Simulation summary

When an ordered monolayer of the thiol C11H24OS (R-SH → RS* + ½ H2, R = 11-hydroxyundecyl) on clean Cu(100) single-crystal surface (5.26 molecules per square nanometre, with 2 in the computational cell) is calculated with rev-vdW-DF2 (remark: this kind of calculation missed its lab check; without the metal adatoms that real thiolates bind; such changes were mostly too negative), the ΔWF upon coating is -1.26 eV.
When an ordered monolayer of the aminosilane C6H17NSi (O-H* + R-SiMe2(NMe2) → O-SiMe2R* + HNMe2, R = ethyl) on hydroxylated α-Al2O3(0001) (15.3 bridging OH/nm²) (3.41 molecules per square nanometre, with 2 in the computational cell) is calculated with optB88-vdW on rev-vdW-DF2 geometries (remark: this kind of calculation missed its lab check; such changes were mostly too negative), the coating-induced work function change Δφ from the vacuum level shift under flat-band conditions is 0.51 eV.
We ran r2SCAN+rVV10 on rev-vdW-DF2 geometries on an ordered monolayer of the carboxylic acid C3H6O2 (R-COOH → RCOO* + H*, R = ethyl, H* on a surface anion) on pristine (001) facet of monoclinic-phase HfO2 (2.53 molecules per square nanometre, with 2 in the computational cell) (remark: this kind of calculation missed its lab check; such changes were mostly too negative; includes a rearrangement of the surface) and found that its coating-induced work function change Δφ from the vacuum level shift under flat-band conditions is -1.78 eV.
We ran r2SCAN+rVV10 on rev-vdW-DF2 geometries on an ordered monolayer of the thiol C7H8S (R-SH → RS* + ½ H2, R = benzyl) on clean Ru(0001) single-crystal surface (3.17 molecules per square nanometre, with 1 in the computational cell) (remark: this kind of calculation missed its lab check; such changes were mostly too negative) and found that its ΔWF upon coating is -1.81 eV.
When an ordered monolayer of the alkyne C8H6 (R-C≡CH → RCC* + ½ H2, R = phenyl) on clean Mo(110) single-crystal surface (4.09 molecules per square nanometre, with 2 in the computational cell) is calculated with BEEF-vdW on rev-vdW-DF2 geometries (remark: this kind of calculation missed its lab check; such changes were mostly too negative), the ΔWF upon coating is -0.62 eV.